LaTiNSe₂ (I2₁2₁2₁, orthorhombic) / vdW-DF-cx+U (remark: doubtful) / density of states within about 0.2 eV of the Fermi level 0.166 states/eV per atom
CaYAl8 (Cmmm), -1.2% uniaxial strain along [010] / PW91 / density of states within about 0.2 eV of the Fermi level 0.551 states/eV per atom
NiAl₆ intermetallic (I4/mmm, tetragonal) / LDA (VWN) / density of states within about 0.2 eV of the Fermi level 0.371 states/eV per atom
Fe₅Co₃PtNi intermetallic (Amm2, orthorhombic), -1% biaxial strain in the (001) plane / GGA-PBE / density of states within about 0.2 eV of the Fermi level 0.916 states/eV per atom / spin polarisation near the Fermi level -53.98 % / largest spin moment on one atom 2.680 μB
PbWSe4 (P2/m), on the lattice of SnWSe4 / GGA-PBEsol / density of states within about 0.2 eV of the Fermi level 0.370 states/eV per atom
HfMoP₂ (hafnium molybdenum phosphide) (Imm2, orthorhombic), -2.4% uniaxial strain along [001], other dimensions held / GGA-PBE / density of states within about 0.2 eV of the Fermi level 0.182 states/eV per atom / mean Fermi velocity 3.074 10⁵ m/s / energy relative to the unstrained cell 7.974 meV/atom / uniaxial stress, positive in tension -6.549 GPa
TaMoC₂ (tantalum molybdenum carbide) (P4/mmm, tetragonal) / GGA-PBE / density of states within about 0.2 eV of the Fermi level 0.470 states/eV per atom / mean Fermi velocity 6.751 10⁵ m/s / shear modulus (Hill average) 189.0 GPa / Young's modulus (Hill average) 475.4 GPa / elastic constant C11 570.0 GPa / elastic constant C12 261.2 GPa
AgAu₄Sn intermetallic (P6̄m2, hexagonal) / revTPSS / density of states within about 0.2 eV of the Fermi level 0.230 states/eV per atom
MoGeSi (I4mm, tetragonal), -0.75% biaxial strain in the (001) plane / GGA-PBEsol / density of states within about 0.2 eV of the Fermi level 0.133 states/eV per atom / energy relative to the unstrained cell 2.356 meV/atom / mean in-plane stress, positive in tension -3.497 GPa
SrFe2HfO6 (P4/mmm) / r²SCAN+rVV10 / density of states within about 0.2 eV of the Fermi level 0.459 states/eV per atom / spin polarisation near the Fermi level -58.07 % / largest spin moment on one atom 3.017 μB
ZrNbN₂ (zirconium niobium nitride) (P6̄m2, hexagonal), +0.5% biaxial strain in the (0001) plane / GGA-PBE / density of states within about 0.2 eV of the Fermi level 0.400 states/eV per atom / mean Fermi velocity 4.205 10⁵ m/s
TlAl₂CAs (P4mm, tetragonal), on the lattice of TlAl2CP / GGA-PBEsol (remark: doubtful) / density of states within about 0.2 eV of the Fermi level 0.124 states/eV per atom
RhCo₂ intermetallic (C2/m, monoclinic), -3% uniaxial strain along [010] / DFT-LDA / density of states within about 0.2 eV of the Fermi level 1.657 states/eV per atom / spin polarisation near the Fermi level -5.04 % / largest spin moment on one atom 1.504 μB
WSnS3Te (P3m1) / PBE+D3(BJ) / density of states within about 0.2 eV of the Fermi level 0.538 states/eV per atom
ReSeTe, two-dimensional crystal / r²SCAN / density of states within about 0.2 eV of the Fermi level 0.332 states/eV per atom
ZrPt₂NiGe₄ (zirconium platinum nickel germanide) (Pm, monoclinic), -2% uniaxial strain along [010] / r²SCAN / density of states within about 0.2 eV of the Fermi level 0.450 states/eV per atom